DFT results

formula & system & experiment & theory & remark & result \\
\hline
YZn on 6H-SiC(000-1) & - & - & r2SCAN with HSE06 band edges & this method failed its lab check & electron barrier 1.97 eV; hole barrier 0.94 eV \\
Fd-3m LiGa(111) on P63/mmc WS2(0001) & - & - & r2SCAN+rVV10 with HSE06 band edges & this method failed a lab check: a barrier's change between two metals on one substrate & electron barrier 0.34 eV; hole barrier 1.16 eV \\
1L PtSe₂ on a Sc(0001) electrode & - & - & r2SCAN+rVV10 with HSE06 band edges & the sheet didn't stay whole; this method failed a lab check: a barrier's change between two contacts, against spectra & electron barrier 1.457 eV; hole barrier 0.284 eV \\
CoSi contact to Si(110), with Cl segregation & - & - & r2SCAN with HSE06 band edges & this method failed its lab check & electron barrier 0.48 eV; hole barrier 0.64 eV \\
α-Al(100) deposited on orthorhombic Sr₂Sn(001) & - & - & r2SCAN+rVV10 with HSE06 band edges & this method failed a lab check: a barrier's change between two metals on one substrate & electron barrier 0.36 eV; hole barrier 0.16 eV \\
In(101)/HfSiO₄(100) & - & - & r2SCAN+rVV10 with HSE06 band edges & - & electron barrier 2.23 eV \\
monoclinic Nb₂Se(001) deposited on rhombohedral NaTmS₂(101̄4) & - & - & r2SCAN+rVV10 with HSE06 band edges & this method failed a lab check: a barrier's change between two metals on one substrate; 4f levels left out & electron barrier 1.03 eV; hole barrier 2.14 eV \\
ScB₁₂ contact to Ge(110) & - & - & r2SCAN with HSE06 band edges & this method failed its lab check & electron barrier 0.54 eV; hole barrier 0.11 eV \\
CaSi on SiGe(001) & - & - & r2SCAN with HSE06 band edges & - & electron barrier 0.71 eV; hole barrier 0.33 eV \\
NiAl contact to AlGaN₂(0001) & - & - & r2SCAN with HSE06 band edges & this method failed its lab check & electron barrier 2.11 eV; hole barrier 2.07 eV \\
Re(0001)/baddeleyite-type HfO₂(001) & - & - & r2SCAN+rVV10 with HSE06 band edges & - & electron barrier 1.85 eV \\
Li contact to InGaP₂(001) & - & - & r2SCAN with HSE06 band edges & this method failed a lab check: a barrier's change between two contacts on one III–V crystal; this method failed a lab check: a barrier's change between two nitrides or other such compounds on Si or Ge & electron barrier 0.08 eV; hole barrier 1.66 eV \\
hexagonal Be(101̄0) deposited on rhombohedral ScBO₃(101̄4) & - & - & r2SCAN+rVV10 with HSE06 band edges & this method failed a lab check: a barrier's change between two metals on one substrate & electron barrier 1.42 eV; hole barrier 4.89 eV \\
amorphous Ga₀.₈La₀.₂O₁.₀₉N₀.₂₇/GaN interface & - & - & r2SCAN with hybrid band edges & a learned potential made the glass; this method failed a lab check: barrier for electrons & electron barrier 0.806 eV \\
CoSi₂(001)/Si(001) interface (sevenfold) with interstitial Cu & 1.69×10¹⁴/cm² & - & r2SCAN & another sort of site lies lower; a lone dopant may differ; an idealized interface; this method failed its lab check & electron barrier 0.49 eV; hole barrier 0.28 eV \\
Ti₃Rh₅ contact to SiGe(110) & - & - & r2SCAN with HSE06 band edges & this method failed its lab check & electron barrier 0.70 eV; hole barrier 0.34 eV \\
Hf₅Sn₃ contact to 3C-SiC(001) & - & - & r2SCAN with HSE06 band edges & this method failed its lab check & electron barrier 0.45 eV; hole barrier 1.77 eV \\
monoclinic Ta₂Te₃(201̄) deposited on zinc-blende BeTe(110) & - & - & r2SCAN+rVV10 with HSE06 band edges & this method failed a lab check: a barrier's change between two metals on one substrate & electron barrier 1.63 eV; hole barrier 0.76 eV \\
B20 PdGa(110) deposited on tetragonal AgInSe₂(110) & - & - & r2SCAN+rVV10 with HSE06 band edges & this method failed a lab check: a barrier's change between two metals on one substrate & electron barrier 0.03 eV; hole barrier 0.85 eV \\
γ′-Cu₃Al(100) deposited on rhombohedral NiTiO₃(0001) & - & - & r2SCAN+rVV10 with HSE06 band edges & this method failed a lab check: a barrier's change between two metals on one substrate & electron barrier 1.50 eV; hole barrier 2.66 eV \\
Ni2In3 on AlN(000-1) & - & - & r2SCAN with HSE06 band edges & this method failed its lab check & electron barrier 3.41 eV; hole barrier 2.19 eV \\
Sn(100)/Ca-terminated CaSnO₃(010) & - & - & r2SCAN+rVV10 with HSE06 band edges & - & electron barrier 0.35 eV \\
orthorhombic LaRh(010) deposited on orthorhombic Ta₃N₅(001) & - & - & r2SCAN+rVV10 with HSE06 band edges & this method failed a lab check: a barrier's change between two metals on one substrate & electron barrier 0.20 eV; hole barrier 2.03 eV \\
oxygen in an interstitial site at the interface of a CoSi₂(111) film on Si(111) with type-A orientation & 1.95×10¹⁴/cm² & - & HSE06 & a lone dopant may differ; an idealized interface; the same calculation in r2SCAN failed its lab check & electron barrier 0.21 eV; hole barrier 0.95 eV \\
Ti₃Pd₅ contact to ZnTe(110) & - & - & r2SCAN with HSE06 band edges & this method failed its lab check & electron barrier 0.95 eV; hole barrier 1.01 eV \\
1L SnSe₂ on a Cu(111) electrode & - & - & r2SCAN+rVV10 with HSE06 band edges & this method failed a lab check: a barrier's change between two contacts, against spectra & electron barrier 0.035 eV; hole barrier 1.40 eV \\
CsCl-type ThTe(100) deposited on monoclinic TaON(111) & - & - & r2SCAN+rVV10 with HSE06 band edges & this method failed a lab check: a barrier's change between two metals on one substrate & electron barrier 0.13 eV; hole barrier 2.95 eV \\
Sb(0001)/tetragonal zirconia-type HfO₂(101) & - & - & r2SCAN+rVV10 with HSE06 band edges & - & electron barrier 2.62 eV \\
orthorhombic TiGe₂(111) deposited on tetragonal BaTiO₃(210) & - & - & r2SCAN+rVV10 with HSE06 band edges & this method failed a lab check: a barrier's change between two metals on one substrate & electron barrier 0.16 eV; hole barrier 3.12 eV \\
amorphous ZrO₂/3C-SiC interface & - & the interface of ZrO2 with SiC (4H): conduction band offset = 1.6 eV (ZrO2's edge is the higher) & r2SCAN with hybrid band edges & a learned potential made the glass; this method failed its lab check & electron barrier 1.965 eV; hole barrier 1.262 eV \\
monolayer α-In2Se3 (tetrahedral In down) on In(101) & - & - & r2SCAN+rVV10 with HSE06 band edges & this method failed a lab check: a barrier's change between two contacts, against spectra & electron barrier 0.18 eV; hole barrier 1.358 eV \\
Sc in place of Ti at the interface of Ti5Si3(10-11) on Si(001) & 1.69×10¹⁴ per cm² & - & HSE06 & an idealized interface; the same calculation in r2SCAN failed its lab check & electron barrier 0.16 eV; hole barrier 0.99 eV \\